optB86b-vdW gives uranium rhenium boride (UReB₃) (P6₃/mmc, no. 194) (+2.4% axial strain in the [112̄0] direction) a D(E) averaged from about 0.2 eV below to about 0.2 eV above EF of 0.768 states/eV per atom, a strain energy per atom of 10.02 meV/atom and an axial stress under uniaxial loading (tensile positive) of 11.62 GPa.

LAK gives Cl₅MoORb₂ (I4mm, no. 107) a largest local spin magnetic moment μ_spin of 0.902 μ_B.